Relaxed structures from a DFT study of the Si adatom on Ni/Si-terminated δ-Ni2Si(001)

They can include metastable forms and reference structures, such as a clean host or a free molecule. Learned potentials proposed many of the starting structures, and made any amorphous part.

A slab (Ni60Si37), relaxed in r2SCAN with the first 42 atoms held:
97
Lattice="11.0927 0 0 0 9.8632 0 0 0 24" pbc="T T F"
Si 2.773 3.897 6.5
Si 6.471 3.897 6.5
Si 10.168 3.897 6.5
Si 2.773 8.828 6.5
Si 6.471 8.828 6.5
Si 10.168 8.828 6.5
Ni 2.773 1.624 6.881
Ni 6.471 1.624 6.881
Ni 10.168 1.624 6.881
Ni 2.773 6.555 6.881
Ni 6.471 6.555 6.881
Ni 10.168 6.555 6.881
Ni 0.924 3.308 7.722
Ni 4.622 3.308 7.722
Ni 8.319 3.308 7.722
Ni 0.924 8.239 7.722
Ni 4.622 8.239 7.722
Ni 8.319 8.239 7.722
Si 0.924 1.035 8.103
Si 4.622 1.035 8.103
Si 8.319 1.035 8.103
Si 0.924 5.966 8.103
Si 4.622 5.966 8.103
Si 8.319 5.966 8.103
Ni 2.773 4.722 8.745
Ni 6.471 4.722 8.745
Ni 10.168 4.722 8.745
Ni 2.773 9.654 8.745
Ni 6.471 9.654 8.745
Ni 10.168 9.654 8.745
Ni 2.773 2.256 9.362
Ni 6.471 2.256 9.362
Ni 10.168 2.256 9.362
Ni 2.773 7.188 9.362
Ni 6.471 7.188 9.362
Ni 10.168 7.188 9.362
Si 0.924 3.501 10.004
Si 4.622 3.501 10.004
Si 8.319 3.501 10.004
Si 0.924 8.432 10.004
Si 4.622 8.432 10.004
Si 8.319 8.432 10.004
Ni 0.949 0.865 10.37
Ni 4.617 0.865 10.388
Ni 8.301 0.855 10.379
Ni 0.924 5.792 10.392
Ni 4.616 5.788 10.385
Ni 8.324 5.79 10.386
Ni 2.767 4.076 11.245
Ni 6.468 4.091 11.248
Ni 10.181 4.105 11.239
Ni 2.777 9.034 11.235
Ni 6.462 9.019 11.241
Ni 10.169 9.039 11.25
Si 10.18 1.476 11.501
Si 6.465 1.449 11.632
Si 2.77 1.474 11.638
Si 2.766 6.369 11.644
Si 6.473 6.372 11.631
Si 10.17 6.389 11.64
Ni 4.63 2.689 12.269
Ni 8.313 2.714 12.251
Ni 0.926 7.644 12.261
Ni 4.613 7.615 12.265
Ni 8.315 7.634 12.26
Ni 0.923 2.761 12.363
Ni 4.636 0.247 12.847
Ni 8.257 0.243 12.827
Ni 0.973 0.261 12.799
Ni 4.606 5.172 12.83
Ni 8.328 5.179 12.84
Ni 0.93 5.221 12.899
Si 10.238 3.926 13.534
Si 2.797 8.891 13.536
Si 2.709 3.975 13.585
Si 6.466 4.013 13.586
Si 6.453 8.895 13.557
Si 10.157 8.99 13.584
Ni 10.136 1.647 13.703
Ni 2.738 1.708 13.947
Ni 10.145 6.723 13.94
Ni 6.518 1.736 13.959
Ni 2.76 6.617 13.988
Ni 6.478 6.622 13.956
Ni 4.587 3.381 14.681
Ni 8.355 3.37 14.728
Ni 4.621 8.28 14.695
Ni 8.296 8.345 14.713
Ni 0.936 8.384 14.687
Si 0.842 0.917 15.008
Si 4.621 0.993 15.007
Si 4.628 5.824 15.033
Si 8.318 5.886 15.039
Si 8.394 0.919 15.079
Si 0.886 6.063 15.094
Ni 10.222 4.765 15.611
Si 10.253 2.482 15.893

A slab (Ni60Si37), relaxed in r2SCAN with the first 42 atoms held:
97
Lattice="11.0927 0 0 0 9.8632 0 0 0 24" pbc="T T F"
Si 2.773 3.897 6.5
Si 6.471 3.897 6.5
Si 10.168 3.897 6.5
Si 2.773 8.828 6.5
Si 6.471 8.828 6.5
Si 10.168 8.828 6.5
Ni 2.773 1.624 6.881
Ni 6.471 1.624 6.881
Ni 10.168 1.624 6.881
Ni 2.773 6.555 6.881
Ni 6.471 6.555 6.881
Ni 10.168 6.555 6.881
Ni 0.924 3.308 7.722
Ni 4.622 3.308 7.722
Ni 8.319 3.308 7.722
Ni 0.924 8.239 7.722
Ni 4.622 8.239 7.722
Ni 8.319 8.239 7.722
Si 0.924 1.035 8.103
Si 4.622 1.035 8.103
Si 8.319 1.035 8.103
Si 0.924 5.966 8.103
Si 4.622 5.966 8.103
Si 8.319 5.966 8.103
Ni 2.773 4.722 8.745
Ni 6.471 4.722 8.745
Ni 10.168 4.722 8.745
Ni 2.773 9.654 8.745
Ni 6.471 9.654 8.745
Ni 10.168 9.654 8.745
Ni 2.773 2.256 9.362
Ni 6.471 2.256 9.362
Ni 10.168 2.256 9.362
Ni 2.773 7.188 9.362
Ni 6.471 7.188 9.362
Ni 10.168 7.188 9.362
Si 0.924 3.501 10.004
Si 4.622 3.501 10.004
Si 8.319 3.501 10.004
Si 0.924 8.432 10.004
Si 4.622 8.432 10.004
Si 8.319 8.432 10.004
Ni 0.929 0.883 10.398
Ni 4.609 0.866 10.399
Ni 8.319 0.863 10.381
Ni 0.932 5.79 10.38
Ni 4.618 5.79 10.38
Ni 8.319 5.797 10.377
Ni 2.763 4.07 11.242
Ni 10.178 4.112 11.195
Ni 6.468 9.01 11.248
Ni 10.171 9.042 11.245
Ni 2.78 9.059 11.24
Ni 6.466 4.078 11.253
Si 6.457 1.442 11.626
Si 10.181 1.455 11.623
Si 2.774 6.363 11.632
Si 6.474 6.382 11.627
Si 10.174 6.394 11.617
Si 2.754 1.482 11.668
Ni 8.328 2.687 12.241
Ni 0.94 7.655 12.229
Ni 4.603 2.689 12.287
Ni 4.611 7.618 12.26
Ni 8.329 7.628 12.257
Ni 0.892 2.763 12.414
Ni 8.301 0.234 12.808
Ni 0.972 0.265 12.843
Ni 0.897 5.229 12.849
Ni 4.677 5.182 12.819
Ni 8.306 5.179 12.808
Ni 4.61 0.243 12.874
Si 10.118 3.888 13.419
Si 6.502 3.993 13.602
Si 2.768 4.085 13.559
Si 2.786 8.864 13.555
Si 6.47 8.903 13.571
Si 10.18 8.941 13.585
Ni 10.183 1.6 13.945
Ni 6.464 1.708 13.928
Ni 10.154 6.655 13.919
Ni 2.667 1.834 14.021
Ni 2.793 6.548 13.965
Ni 6.543 6.6 13.973
Ni 8.349 3.258 14.706
Ni 4.622 3.413 14.694
Ni 0.95 8.202 14.664
Ni 4.636 8.236 14.678
Ni 8.316 8.285 14.694
Si 8.296 0.845 15.027
Si 4.567 1.007 15.011
Si 0.791 2.871 15.002
Si 4.68 5.827 15.041
Si 8.403 5.742 15.071
Si 0.937 5.987 15.087
Si 0.911 0.508 15.171
Ni 10.427 4.559 15.494

A slab (Ni60Si37), relaxed in r2SCAN with the first 42 atoms held:
97
Lattice="11.0927 0 0 0 9.8632 0 0 0 24" pbc="T T F"
Si 2.773 3.897 6.5
Si 6.471 3.897 6.5
Si 10.168 3.897 6.5
Si 2.773 8.828 6.5
Si 6.471 8.828 6.5
Si 10.168 8.828 6.5
Ni 2.773 1.624 6.881
Ni 6.471 1.624 6.881
Ni 10.168 1.624 6.881
Ni 2.773 6.555 6.881
Ni 6.471 6.555 6.881
Ni 10.168 6.555 6.881
Ni 0.924 3.308 7.722
Ni 4.622 3.308 7.722
Ni 8.319 3.308 7.722
Ni 0.924 8.239 7.722
Ni 4.622 8.239 7.722
Ni 8.319 8.239 7.722
Si 0.924 1.035 8.103
Si 4.622 1.035 8.103
Si 8.319 1.035 8.103
Si 0.924 5.966 8.103
Si 4.622 5.966 8.103
Si 8.319 5.966 8.103
Ni 2.773 4.722 8.745
Ni 6.471 4.722 8.745
Ni 10.168 4.722 8.745
Ni 2.773 9.654 8.745
Ni 6.471 9.654 8.745
Ni 10.168 9.654 8.745
Ni 2.773 2.256 9.362
Ni 6.471 2.256 9.362
Ni 10.168 2.256 9.362
Ni 2.773 7.188 9.362
Ni 6.471 7.188 9.362
Ni 10.168 7.188 9.362
Si 0.924 3.501 10.004
Si 4.622 3.501 10.004
Si 8.319 3.501 10.004
Si 0.924 8.432 10.004
Si 4.622 8.432 10.004
Si 8.319 8.432 10.004
Ni 0.923 0.864 10.38
Ni 4.623 0.864 10.38
Ni 8.32 0.863 10.383
Ni 0.919 5.8 10.399
Ni 4.628 5.8 10.399
Ni 8.32 5.794 10.391
Ni 2.773 4.148 11.178
Ni 2.773 9.018 11.235
Ni 6.47 9.024 11.243
Ni 10.169 9.024 11.243
Ni 6.472 4.099 11.255
Ni 10.167 4.098 11.255
Si 2.773 1.433 11.619
Si 6.473 1.458 11.623
Si 10.166 1.458 11.623
Si 2.773 6.415 11.63
Si 6.474 6.386 11.636
Si 10.165 6.386 11.636
Ni 0.937 2.721 12.249
Ni 4.61 2.721 12.249
Ni 8.319 2.71 12.265
Ni 0.924 7.639 12.279
Ni 4.622 7.639 12.279
Ni 8.32 7.637 12.28
Ni 0.903 0.265 12.823
Ni 4.644 0.265 12.823
Ni 8.319 0.276 12.838
Ni 8.319 5.186 12.847
Ni 0.928 5.194 12.886
Ni 4.618 5.194 12.886
Si 2.773 3.846 13.368
Si 6.442 4.034 13.607
Si 10.197 4.035 13.607
Si 2.773 8.959 13.556
Si 6.486 8.962 13.568
Si 10.153 8.963 13.569
Ni 2.773 1.618 13.927
Ni 6.455 1.767 13.928
Ni 10.184 1.768 13.928
Ni 2.773 6.679 13.95
Ni 6.488 6.667 13.953
Ni 10.151 6.667 13.952
Ni 1.046 3.345 14.738
Ni 4.501 3.344 14.738
Ni 8.319 3.392 14.689
Ni 8.319 8.336 14.704
Ni 0.908 8.376 14.699
Ni 4.638 8.377 14.699
Si 0.894 0.908 15.041
Si 4.652 0.908 15.041
Si 8.32 0.973 15.016
Si 8.32 5.855 15.05
Si 0.901 6.031 15.053
Si 4.645 6.031 15.054
Si 2.773 4.664 15.735

A slab (Ni60Si37), relaxed in r2SCAN with the first 42 atoms held:
97
Lattice="11.0927 0 0 0 9.8632 0 0 0 24" pbc="T T F"
Si 2.773 3.897 6.5
Si 6.471 3.897 6.5
Si 10.168 3.897 6.5
Si 2.773 8.828 6.5
Si 6.471 8.828 6.5
Si 10.168 8.828 6.5
Ni 2.773 1.624 6.881
Ni 6.471 1.624 6.881
Ni 10.168 1.624 6.881
Ni 2.773 6.555 6.881
Ni 6.471 6.555 6.881
Ni 10.168 6.555 6.881
Ni 0.924 3.308 7.722
Ni 4.622 3.308 7.722
Ni 8.319 3.308 7.722
Ni 0.924 8.239 7.722
Ni 4.622 8.239 7.722
Ni 8.319 8.239 7.722
Si 0.924 1.035 8.103
Si 4.622 1.035 8.103
Si 8.319 1.035 8.103
Si 0.924 5.966 8.103
Si 4.622 5.966 8.103
Si 8.319 5.966 8.103
Ni 2.773 4.722 8.745
Ni 6.471 4.722 8.745
Ni 10.168 4.722 8.745
Ni 2.773 9.654 8.745
Ni 6.471 9.654 8.745
Ni 10.168 9.654 8.745
Ni 2.773 2.256 9.362
Ni 6.471 2.256 9.362
Ni 10.168 2.256 9.362
Ni 2.773 7.188 9.362
Ni 6.471 7.188 9.362
Ni 10.168 7.188 9.362
Si 0.924 3.501 10.004
Si 4.622 3.501 10.004
Si 8.319 3.501 10.004
Si 0.924 8.432 10.004
Si 4.622 8.432 10.004
Si 8.319 8.432 10.004
Ni 0.901 0.855 10.383
Ni 4.646 0.855 10.383
Ni 8.319 0.868 10.392
Ni 0.925 5.791 10.38
Ni 4.621 5.791 10.38
Ni 8.319 5.792 10.384
Ni 6.476 4.095 11.245
Ni 10.163 4.095 11.245
Ni 2.773 9.041 11.245
Ni 6.474 9.029 11.243
Ni 10.165 9.029 11.243
Ni 2.773 4.09 11.252
Si 2.773 1.472 11.516
Si 2.773 6.38 11.62
Si 6.471 6.385 11.626
Si 10.168 6.385 11.626
Si 6.474 1.455 11.653
Si 10.165 1.455 11.653
Ni 0.903 2.725 12.273
Ni 4.643 2.725 12.273
Ni 8.319 2.695 12.279
Ni 0.93 7.642 12.251
Ni 4.616 7.642 12.251
Ni 8.319 7.631 12.261
Ni 0.909 0.252 12.844
Ni 4.637 0.252 12.845
Ni 0.889 5.201 12.831
Ni 4.657 5.201 12.831
Ni 8.319 5.184 12.845
Ni 8.319 0.257 12.853
Si 6.473 3.978 13.572
Si 10.166 3.978 13.572
Si 2.773 4.117 13.582
Si 2.773 8.949 13.568
Si 6.474 8.92 13.559
Si 10.165 8.921 13.559
Ni 2.773 1.801 13.709
Ni 2.773 6.657 13.922
Ni 6.464 6.653 13.94
Ni 10.175 6.653 13.94
Ni 6.408 1.705 13.99
Ni 10.23 1.705 13.989
Ni 8.319 3.374 14.703
Ni 0.93 8.316 14.695
Ni 4.616 8.315 14.695
Ni 8.319 8.305 14.691
Ni 0.981 3.458 14.767
Ni 4.565 3.458 14.767
Si 8.319 0.984 15.019
Si 0.939 5.869 15.032
Si 4.607 5.869 15.031
Si 8.319 5.876 15.027
Si 1.058 0.936 15.054
Si 4.488 0.936 15.054
Si 2.773 2.458 16.009

A slab (Ni60Si37), relaxed in r2SCAN with the first 42 atoms held:
97
Lattice="11.0927 0 0 0 9.8632 0 0 0 24" pbc="T T F"
Si 2.773 3.897 6.5
Si 6.471 3.897 6.5
Si 10.168 3.897 6.5
Si 2.773 8.828 6.5
Si 6.471 8.828 6.5
Si 10.168 8.828 6.5
Ni 2.773 1.624 6.881
Ni 6.471 1.624 6.881
Ni 10.168 1.624 6.881
Ni 2.773 6.555 6.881
Ni 6.471 6.555 6.881
Ni 10.168 6.555 6.881
Ni 0.924 3.308 7.722
Ni 4.622 3.308 7.722
Ni 8.319 3.308 7.722
Ni 0.924 8.239 7.722
Ni 4.622 8.239 7.722
Ni 8.319 8.239 7.722
Si 0.924 1.035 8.103
Si 4.622 1.035 8.103
Si 8.319 1.035 8.103
Si 0.924 5.966 8.103
Si 4.622 5.966 8.103
Si 8.319 5.966 8.103
Ni 2.773 4.722 8.745
Ni 6.471 4.722 8.745
Ni 10.168 4.722 8.745
Ni 2.773 9.654 8.745
Ni 6.471 9.654 8.745
Ni 10.168 9.654 8.745
Ni 2.773 2.256 9.362
Ni 6.471 2.256 9.362
Ni 10.168 2.256 9.362
Ni 2.773 7.188 9.362
Ni 6.471 7.188 9.362
Ni 10.168 7.188 9.362
Si 0.924 3.501 10.004
Si 4.622 3.501 10.004
Si 8.319 3.501 10.004
Si 0.924 8.432 10.004
Si 4.622 8.432 10.004
Si 8.319 8.432 10.004
Ni 0.931 0.886 10.408
Ni 4.615 0.886 10.408
Ni 8.32 0.868 10.385
Ni 0.932 5.775 10.381
Ni 4.615 5.775 10.381
Ni 8.319 5.792 10.369
Ni 6.471 4.086 11.24
Ni 10.168 4.086 11.24
Ni 6.471 9.041 11.243
Ni 10.168 9.041 11.243
Ni 2.773 9.109 11.207
Ni 2.773 4.017 11.257
Si 6.466 1.471 11.621
Si 10.173 1.471 11.621
Si 2.773 6.315 11.641
Si 6.474 6.377 11.607
Si 10.165 6.377 11.607
Si 2.773 1.523 11.68
Ni 0.944 7.63 12.197
Ni 4.603 7.63 12.197
Ni 8.319 7.662 12.241
Ni 8.32 2.727 12.276
Ni 0.921 2.705 12.375
Ni 4.625 2.705 12.375
Ni 8.319 0.273 12.829
Ni 0.904 5.206 12.848
Ni 4.642 5.206 12.848
Ni 8.32 5.233 12.823
Ni 0.94 0.226 12.856
Ni 4.606 0.226 12.856
Si 2.773 8.678 13.395
Si 2.773 3.969 13.55
Si 6.5 4.062 13.56
Si 10.139 4.062 13.56
Si 6.472 8.966 13.571
Si 10.167 8.966 13.572
Ni 6.529 1.786 13.926
Ni 10.11 1.786 13.926
Ni 6.5 6.704 13.896
Ni 10.139 6.704 13.896
Ni 2.773 6.508 13.968
Ni 0.95 8.217 14.647
Ni 4.597 8.217 14.647
Ni 8.32 3.448 14.724
Ni 8.319 8.335 14.697
Si 0.99 1.375 14.774
Si 4.556 1.374 14.774
Ni 0.919 3.633 14.825
Ni 4.628 3.633 14.825
Si 8.32 5.885 15.035
Ni 2.773 0.203 15.126
Si 8.319 0.92 15.053
Si 0.849 5.955 15.058
Si 4.697 5.955 15.058
Si 2.773 2.651 15.798

A slab (Ni60Si37), relaxed in r2SCAN with the first 42 atoms held:
97
Lattice="11.0927 0 0 0 9.8632 0 0 0 24" pbc="T T F"
Si 2.773 3.897 6.5
Si 6.471 3.897 6.5
Si 10.168 3.897 6.5
Si 2.773 8.828 6.5
Si 6.471 8.828 6.5
Si 10.168 8.828 6.5
Ni 2.773 1.624 6.881
Ni 6.471 1.624 6.881
Ni 10.168 1.624 6.881
Ni 2.773 6.555 6.881
Ni 6.471 6.555 6.881
Ni 10.168 6.555 6.881
Ni 0.924 3.308 7.722
Ni 4.622 3.308 7.722
Ni 8.319 3.308 7.722
Ni 0.924 8.239 7.722
Ni 4.622 8.239 7.722
Ni 8.319 8.239 7.722
Si 0.924 1.035 8.103
Si 4.622 1.035 8.103
Si 8.319 1.035 8.103
Si 0.924 5.966 8.103
Si 4.622 5.966 8.103
Si 8.319 5.966 8.103
Ni 2.773 4.722 8.745
Ni 6.471 4.722 8.745
Ni 10.168 4.722 8.745
Ni 2.773 9.654 8.745
Ni 6.471 9.654 8.745
Ni 10.168 9.654 8.745
Ni 2.773 2.256 9.362
Ni 6.471 2.256 9.362
Ni 10.168 2.256 9.362
Ni 2.773 7.188 9.362
Ni 6.471 7.188 9.362
Ni 10.168 7.188 9.362
Si 0.924 3.501 10.004
Si 4.622 3.501 10.004
Si 8.319 3.501 10.004
Si 0.924 8.432 10.004
Si 4.622 8.432 10.004
Si 8.319 8.432 10.004
Ni 0.919 0.881 10.411
Ni 4.626 0.856 10.38
Ni 8.322 0.875 10.38
Ni 0.927 5.776 10.382
Ni 4.614 5.795 10.377
Ni 8.324 5.782 10.386
Ni 6.467 4.111 11.226
Ni 2.773 9.038 11.242
Ni 10.173 9.102 11.215
Ni 10.175 4.048 11.263
Ni 2.775 4.068 11.251
Ni 6.463 8.997 11.252
Si 6.473 1.427 11.618
Si 2.78 1.463 11.607
Si 10.171 6.335 11.621
Si 2.769 6.361 11.637
Si 6.472 6.388 11.622
Si 10.166 1.502 11.664
Ni 0.913 7.634 12.207
Ni 8.348 7.626 12.233
Ni 4.661 2.702 12.255
Ni 8.31 2.701 12.275
Ni 4.599 7.626 12.267
Ni 0.92 2.732 12.361
Ni 4.606 0.25 12.838
Ni 8.317 0.235 12.79
Ni 4.64 5.202 12.824
Ni 8.309 5.167 12.847
Ni 0.956 0.256 12.915
Ni 0.91 5.19 12.862
Si 10.195 8.778 13.431
Si 6.45 3.999 13.533
Si 10.227 3.785 13.564
Si 2.749 4.066 13.593
Si 2.766 8.866 13.559
Si 6.461 8.973 13.591
Ni 6.471 1.722 13.935
Ni 2.83 1.817 13.88
Ni 10.148 6.592 13.914
Ni 6.489 6.702 13.931
Ni 2.769 6.566 13.984
Si 0.72 1.862 14.499
Ni 4.619 3.414 14.692
Ni 8.28 3.445 14.745
Ni 0.914 8.179 14.652
Ni 4.609 8.293 14.699
Ni 8.355 8.355 14.676
Si 8.38 1.097 14.884
Si 4.607 0.953 15.027
Si 4.67 5.847 15.031
Si 8.299 5.941 15.035
Si 0.898 5.946 15.084
Ni 10.402 0.285 15.18
Ni 10.169 4.766 15.619
Si 10.075 2.526 15.96
